Computed values

decomposition of chemisorbed or physisorbed HCHO to surface-bound CH2 and O on Al/Sc-terminated Al3Sc(111) by harmonic transition-state theory on r2SCAN+rVV10//rev-vdW-DF2 (remark: the same calculation in rev-vdW-DF2 missed its lab check on barriers) → log10 kf(200 °C) in s⁻¹ 5.9, log10 kf(300 °C) in s⁻¹ 7.3, log10 kf(400 °C) in s⁻¹ 8.2, log10 of the reverse rate coefficient in s⁻¹ per surface site at 300 °C, for unit coverages of the reacting species -11.1, log10 γ at 300 °C, γ = reaction probability per gas-surface collision 0.0
the reaction BO* → B* + O* on Al/Rh-terminated RhAl(110) by harmonic transition-state theory on optB88-vdW//rev-vdW-DF2 (remark: the same calculation in rev-vdW-DF2 missed its lab check on barriers) → log10 kf(200 °C) in s⁻¹ -7.5, log10 kf(300 °C) in s⁻¹ -4.2, log10 kf(400 °C) in s⁻¹ -1.9, log10 of the reverse rate coefficient in s⁻¹ per surface site at 300 °C, for unit coverages of the reacting species 5.7
MoOI2* → MoOI* + I* on the Si-terminated (10-11) surface of hexagonal MoSi2 by harmonic transition-state theory on optB88-vdW//rev-vdW-DF2 (remark: the same calculation in rev-vdW-DF2 missed its lab check on barriers; the barrier may be too low, as DFT didn't follow the whole path) → log10 kf(200 °C) in s⁻¹ 4.4, log10 kf(300 °C) in s⁻¹ 5.8, log10 kf(400 °C) in s⁻¹ 6.7
reaction C6H6* → cyclo[CCHCHCHCHCH]* + H* on Si-terminated Mo3Si(110) by harmonic transition-state theory on r2SCAN+rVV10//rev-vdW-DF2 (remark: the same calculation in rev-vdW-DF2 missed its lab check on barriers) → log10 kf(200 °C) in s⁻¹ 1.9, log10 kf(300 °C) in s⁻¹ 3.7, log10 kf(400 °C) in s⁻¹ 5.0, log10 of the reverse rate coefficient in s⁻¹ per surface site at 300 °C, for unit coverages of the reacting species 5.9, log10 γ at 300 °C, γ = reaction probability per gas-surface collision -6.8
elementary step CH2N* + * → CH2* + N* on Mo(321) by harmonic transition-state theory on r2SCAN+rVV10//rev-vdW-DF2 (remark: the same calculation in rev-vdW-DF2 missed its lab check on barriers) → log10 kf(200 °C) in s⁻¹ 6.3, log10 kf(300 °C) in s⁻¹ 7.6, log10 kf(400 °C) in s⁻¹ 8.5, log10 of the reverse rate coefficient in s⁻¹ per surface site at 300 °C, for unit coverages of the reacting species 3.6
step RuF2* + H* → RuF* + HF* on RuAl(100) with Al termination by harmonic transition-state theory on r2SCAN+rVV10//rev-vdW-DF2 (remark: the same calculation in rev-vdW-DF2 missed its lab check on barriers; only an estimate, as no saddle converged) → log₁₀(k1/s⁻¹), forward step, per site with θ = 1 for each adsorbed reactant, T = 200 °C -5.3, log₁₀(k1/s⁻¹), forward step, per site with θ = 1 for each adsorbed reactant, T = 300 °C -1.9, log₁₀(k1/s⁻¹), forward step, per site with θ = 1 for each adsorbed reactant, T = 400 °C 0.5, log10 of the reverse rate coefficient in s⁻¹ per surface site at 300 °C, for unit coverages of the reacting species 12.2
surface reaction Co(CO)3(NO)_ads → Co(CO)3_ads + NO_ads over Co(0001) by harmonic transition-state theory on rev-vdW-DF2 (remark: this method missed its lab check on barriers; a ligand is bound by another atom than usual; it probably has a faster way to split) → log10 kf(200 °C) in s⁻¹ 10.6, log10 kf(300 °C) in s⁻¹ 11.1, log10 kf(400 °C) in s⁻¹ 11.4, log10 of the reverse rate coefficient in s⁻¹ per surface site at 300 °C, for unit coverages of the reacting species 8.1
elementary step CH3NC(CH3)NCH* + * → CH3NC(CH3)NC* + H* on Rh(111) by harmonic transition-state theory on r2SCAN+rVV10//rev-vdW-DF2 (remark: the same calculation in rev-vdW-DF2 missed its lab check on barriers; no saddle, as the path falls straight to the products; the slab's lower magnetic state isn't used) → log10 kf(200 °C) in s⁻¹ 8.1, log10 kf(300 °C) in s⁻¹ 8.9, log10 kf(400 °C) in s⁻¹ 9.6, log10 of the reverse rate coefficient in s⁻¹ per surface site at 300 °C, for unit coverages of the reacting species 5.3
decomposition of chemisorbed or physisorbed C2H5 to surface-bound CH3CH and H on Ni/Si-terminated NiSi(111) by harmonic transition-state theory on rev-vdW-DF2 (remark: this method missed its lab check on barriers; the barrier may be too low, as DFT didn't follow the whole path) → log10 kf(200 °C) in s⁻¹ -0.4, log10 kf(300 °C) in s⁻¹ 1.9, log10 kf(400 °C) in s⁻¹ 3.5, log10 of the reverse rate coefficient in s⁻¹ per surface site at 300 °C, for unit coverages of the reacting species 2.7
elementary step *Al(CH3CH(CH2)CH3)3I → *Al(CH3CH(CH2)CH3)3 + *I over the Al-terminated Al3Ti (110) facet by harmonic transition-state theory on optB88-vdW//rev-vdW-DF2 (remark: the same calculation in rev-vdW-DF2 missed its lab check on barriers; no saddle was found on the path) → log10 kf(200 °C) in s⁻¹ 11.5, log10 kf(300 °C) in s⁻¹ 12.1, log10 kf(400 °C) in s⁻¹ 12.4, log10 of the reverse rate coefficient in s⁻¹ per surface site at 300 °C, for unit coverages of the reacting species 12.6
bond cleavage in Ta(NH)Br4* yielding TaNBr4* + H* on ε-TaN(10-11) terminated by N atoms by harmonic transition-state theory on RPBE//rev-vdW-DF2 → log10 kf(200 °C) in s⁻¹ 4.2, log10 kf(300 °C) in s⁻¹ 5.8, log10 kf(400 °C) in s⁻¹ 6.9, log10 of the reverse rate coefficient in s⁻¹ per surface site at 300 °C, for unit coverages of the reacting species -2.9
elementary step CH3N* + * → CH2N* + H* on Ni(111) by harmonic transition-state theory on RPBE//rev-vdW-DF2 → log10 kf(200 °C) in s⁻¹ 3.0, log10 kf(300 °C) in s⁻¹ 4.7, log10 kf(400 °C) in s⁻¹ 5.9, log10 of the reverse rate coefficient in s⁻¹ per surface site at 300 °C, for unit coverages of the reacting species 6.8
O elimination from cyclo[CH(O)CHCH2CH2CHCH]* on Ir(211) to give chd* + O*, chd: 1,3-cyclohexadiene by harmonic transition-state theory on rev-vdW-DF2 (remark: this method missed its lab check on barriers) → log10 kf(200 °C) in s⁻¹ 3.3, log10 kf(300 °C) in s⁻¹ 5.0, log10 kf(400 °C) in s⁻¹ 6.2, log10 of the reverse rate coefficient in s⁻¹ per surface site at 300 °C, for unit coverages of the reacting species -9.5
WCl6* + Al* → WCl5* + AlCl* on W(110) by harmonic transition-state theory on r2SCAN+rVV10//rev-vdW-DF2 (remark: the same calculation in rev-vdW-DF2 missed its lab check on barriers; a lower minimum lies just before the saddle; the saddle is mainly another motion than the bond's breaking; further bonds break past the saddle) → log₁₀(k1/s⁻¹), forward step, per site with θ = 1 for each adsorbed reactant, T = 200 °C 12.0, log₁₀(k1/s⁻¹), forward step, per site with θ = 1 for each adsorbed reactant, T = 300 °C 12.1, log₁₀(k1/s⁻¹), forward step, per site with θ = 1 for each adsorbed reactant, T = 400 °C 12.1
elementary step RuF5* + * → RuF4* + F* on Ru(0001) by harmonic transition-state theory on RPBE//rev-vdW-DF2 → log10 kf(200 °C) in s⁻¹ 10.6, log10 kf(300 °C) in s⁻¹ 11.0, log10 kf(400 °C) in s⁻¹ 11.4, log10 of the reverse rate coefficient in s⁻¹ per surface site at 300 °C, for unit coverages of the reacting species 8.0, log10 γ at 300 °C, γ = reaction probability per gas-surface collision 0.0
bond-scission step SiHN(C(CH3)(NCH(CH3)2))(CH(CH3)2)(ad) → H(ad) + SiN(C(CH3)(NCH(CH3)2))(CH(CH3)2)(ad) on the Si-terminated (111) facet of NiSi2 by harmonic transition-state theory on RPBE//rev-vdW-DF2 → log10 kf(200 °C) in s⁻¹ 9.2, log10 kf(300 °C) in s⁻¹ 9.8, log10 kf(400 °C) in s⁻¹ 10.2, log10 of the reverse rate coefficient in s⁻¹ per surface site at 300 °C, for unit coverages of the reacting species 8.0
conversion of adsorbed Al(CH3)3Cl and adsorbed Ta(CH3)3Cl into adsorbed Ta(CH3)4Cl and adsorbed Al(CH3)2Cl on Al-terminated Al3Ta(110) by harmonic transition-state theory on RPBE//rev-vdW-DF2 (remark: only an estimate, as no saddle converged) → log₁₀(k1/s⁻¹), forward step, per site with θ = 1 for each adsorbed reactant, T = 200 °C -5.7, log₁₀(k1/s⁻¹), forward step, per site with θ = 1 for each adsorbed reactant, T = 300 °C -2.7, log₁₀(k1/s⁻¹), forward step, per site with θ = 1 for each adsorbed reactant, T = 400 °C -0.7, log10 of the reverse rate coefficient in s⁻¹ per surface site at 300 °C, for unit coverages of the reacting species 7.0
decomposition of chemisorbed or physisorbed AlI2 to surface-bound AlI and I on Al/Ir-terminated IrAl(110) by harmonic transition-state theory on optB88-vdW//rev-vdW-DF2 (remark: the same calculation in rev-vdW-DF2 missed its lab check on barriers; DFT didn't follow the whole path) → log10 kf(200 °C) in s⁻¹ 10.3, log10 kf(300 °C) in s⁻¹ 10.6, log10 kf(400 °C) in s⁻¹ 10.9, log10 of the reverse rate coefficient in s⁻¹ per surface site at 300 °C, for unit coverages of the reacting species 7.0
reaction iPr-dad* → CH3CH(CH3)NCHCHNC(CH3)CH3* + H* on Al/Co-terminated CoAl(110), iPr-dad: 1,4-diisopropyl-1,4-diazabutadiene by harmonic transition-state theory on RPBE//rev-vdW-DF2 → log10 kf(200 °C) in s⁻¹ 5.2, log10 kf(300 °C) in s⁻¹ 6.5, log10 kf(400 °C) in s⁻¹ 7.4, log10 of the reverse rate coefficient in s⁻¹ per surface site at 300 °C, for unit coverages of the reacting species 5.8, log10 γ at 300 °C, γ = reaction probability per gas-surface collision -5.7
decomposition of chemisorbed or physisorbed NH2NH to surface-bound NH2N and H on N/Ti-terminated TiN(100) by harmonic transition-state theory on r2SCAN+rVV10//rev-vdW-DF2 (remark: the same calculation in rev-vdW-DF2 missed its lab check on barriers) → log10 kf(200 °C) in s⁻¹ -2.8, log10 kf(300 °C) in s⁻¹ -0.2, log10 kf(400 °C) in s⁻¹ 1.7, log10 of the reverse rate coefficient in s⁻¹ per surface site at 300 °C, for unit coverages of the reacting species 7.9
splitting of chemisorbed CH3O into adsorbed HCHO and a hydrogen adatom on Si-terminated TaSi2(10-12) by harmonic transition-state theory on rev-vdW-DF2 (remark: this method missed its lab check on barriers) → log10 kf(200 °C) in s⁻¹ -2.4, log10 kf(300 °C) in s⁻¹ 0.2, log10 kf(400 °C) in s⁻¹ 2.1
reaction W(N(CH3)2)2* → W(N(CH3)2)* + N(CH3)2* on Si-terminated tetragonal WSi2(112) by harmonic transition-state theory on RPBE//rev-vdW-DF2 → log10 kf(200 °C) in s⁻¹ 12.9, log10 kf(300 °C) in s⁻¹ 13.1, log10 kf(400 °C) in s⁻¹ 13.1, log10 of the reverse rate coefficient in s⁻¹ per surface site at 300 °C, for unit coverages of the reacting species 4.9
reaction Al(N(CH3)2)(iPr-amd)* → Al(N(CH3)2)* + iPr-amd* on Al/Ni-terminated NiAl(110), iPr-amd: N,N'-diisopropylacetamidinate by harmonic transition-state theory on optB88-vdW//rev-vdW-DF2 (remark: the same calculation in rev-vdW-DF2 missed its lab check on barriers; the saddle has no imaginary mode on a rigid slab; DFT didn't follow the whole path) → log10 kf(200 °C) in s⁻¹ -1.5, log10 kf(300 °C) in s⁻¹ 1.1, log10 kf(400 °C) in s⁻¹ 3.0, log10 of the reverse rate coefficient in s⁻¹ per surface site at 300 °C, for unit coverages of the reacting species 8.8
conversion of adsorbed cyclo[CCHCHCHCH] to adsorbed CHCHCHCCH on HfN(100) terminated by both Hf and N by harmonic transition-state theory on RPBE//rev-vdW-DF2 (remark: the program warned about an electronic state) → log10 kf(200 °C) in s⁻¹ -7.4, log10 kf(300 °C) in s⁻¹ -3.8, log10 kf(400 °C) in s⁻¹ -1.3, lg(k_rev/s⁻¹) at 300 °C 2.8
reaction Pt(acac)* → Pt(CH3C(O)CHC(CH2)O)* + H* on Pt(111), acac: acetylacetonate by harmonic transition-state theory on optB88-vdW//rev-vdW-DF2 (remark: the same calculation in rev-vdW-DF2 missed its lab check on barriers) → log10 kf(200 °C) in s⁻¹ 3.1, log10 kf(300 °C) in s⁻¹ 4.6, log10 kf(400 °C) in s⁻¹ 5.6, log10 of the reverse rate coefficient in s⁻¹ per surface site at 300 °C, for unit coverages of the reacting species 4.2
the reaction CHCHCC* → C2H2* + C2* on Si-terminated CoSi2(111) by harmonic transition-state theory on r2SCAN+rVV10//rev-vdW-DF2 (remark: the same calculation in rev-vdW-DF2 missed its lab check on barriers) → log10 kf(200 °C) in s⁻¹ 3.2, log10 kf(300 °C) in s⁻¹ 5.0, log10 kf(400 °C) in s⁻¹ 6.2, log10 of the reverse rate coefficient in s⁻¹ per surface site at 300 °C, for unit coverages of the reacting species 4.8
elementary step AlH3Cl* + * → AlH3* + Cl* on Cu(111) by harmonic transition-state theory on rev-vdW-DF2 (remark: this method missed its lab check on barriers) → log10 kf(200 °C) in s⁻¹ 7.0, log10 kf(300 °C) in s⁻¹ 8.1, log10 kf(400 °C) in s⁻¹ 8.8, log10 of the reverse rate coefficient in s⁻¹ per surface site at 300 °C, for unit coverages of the reacting species 11.7
dissociation of adsorbed CH3CH2CHC into adsorbed CH3CHCHC and adsorbed H on the Si-terminated (021) surface of C49-TiSi2 (indexed with a < c < b) by harmonic transition-state theory on r2SCAN+rVV10//rev-vdW-DF2 (remark: the same calculation in rev-vdW-DF2 missed its lab check on barriers) → log10 kf(200 °C) in s⁻¹ 5.4, log10 kf(300 °C) in s⁻¹ 6.8, log10 kf(400 °C) in s⁻¹ 7.7, log10 of the reverse rate coefficient in s⁻¹ per surface site at 300 °C, for unit coverages of the reacting species 4.3
decomposition of chemisorbed or physisorbed C2H2 to surface-bound CHC and H on Si/Ti-terminated Ti5Si3(0001) by harmonic transition-state theory on r2SCAN+rVV10//rev-vdW-DF2 (remark: the same calculation in rev-vdW-DF2 missed its lab check on barriers; run without spin, with rev-vdW-DF2's change with spin added; the program warned about an electronic state; the barrier may be too low, as DFT didn't follow the whole path) → log10 kf(200 °C) in s⁻¹ 2.6, log10 kf(300 °C) in s⁻¹ 4.4, log10 kf(400 °C) in s⁻¹ 5.7, log10 of the reverse rate coefficient in s⁻¹ per surface site at 300 °C, for unit coverages of the reacting species -2.2, log10 γ at 300 °C, γ = reaction probability per gas-surface collision 0.0
scission of chemisorbed SiH2Cl into adsorbed SiH2 and adsorbed Cl on CsCl-type RuSi(110) with Ru/Si termination by harmonic transition-state theory on r2SCAN+rVV10//rev-vdW-DF2 (remark: the same calculation in rev-vdW-DF2 missed its lab check on barriers) → log10 kf(200 °C) in s⁻¹ 4.8, log10 kf(300 °C) in s⁻¹ 6.2, log10 kf(400 °C) in s⁻¹ 7.2, log10 of the reverse rate coefficient in s⁻¹ per surface site at 300 °C, for unit coverages of the reacting species 12.3
reaction SiClF(a) → SiF(a) + Cl(a) on δ-Ni2Si(100), Ni termination, b < a < c axis convention by harmonic transition-state theory on optB88-vdW//rev-vdW-DF2 (remark: the same calculation in rev-vdW-DF2 missed its lab check on barriers) → log10 kf(200 °C) in s⁻¹ 11.3, log10 kf(300 °C) in s⁻¹ 11.5, log10 kf(400 °C) in s⁻¹ 11.7, log10 of the reverse rate coefficient in s⁻¹ per surface site at 300 °C, for unit coverages of the reacting species 10.4
reaction CNH2* → NH2* + C* on Si-terminated HfSi(210) (axes b < c < a) by harmonic transition-state theory on r2SCAN+rVV10//rev-vdW-DF2 (remark: the same calculation in rev-vdW-DF2 missed its lab check on barriers) → log10 kf(200 °C) in s⁻¹ -1.9, log10 kf(300 °C) in s⁻¹ 1.0, log10 kf(400 °C) in s⁻¹ 3.1